DFT results

Formula & Case & Theory & Remark & E(separated products) − E(separated reactants) [eV] \\
\hline
OH-terminated amorphous HfO$_{2}$ (6.7 OH nm⁻²) & reaction [C4H10N]* + Hf(NMe2)4 → NMe2* + [C4H10N]Hf(NMe2)3 (Hf(NMe2)4 = tetrakis(dimethylamido)hafnium) at a full inhibitor layer of butylamine (bound by BuNH2 + OH* → C4H10N* + H2O; 4.2 per nm²), less one molecule per cell,, 1.19 nm² supercell & r2SCAN+rVV10 & not checked against measurements; one patch of a glass that a learned potential made & 0.40 \\